Calculated properties

* SiC (space group P63mc), interstitial Al at the C core of the basal 90° Shockley partial, 4H polytype, Burgers vector 1/3⟨1-100⟩, line along ⟨11-20⟩, glide plane (0001), core structure: glide set, with the double-period reconstruction, one defect per 12.3 Å of line: r²SCAN (remark: this method missed its lab check in Si) binding energy to the dislocation (positive if they attract, Fermi level 0.48 eV above the valence band) 2.14 eV, binding energy to the dislocation (positive if they attract, Fermi level 2.4 eV above the valence band) 6.99 eV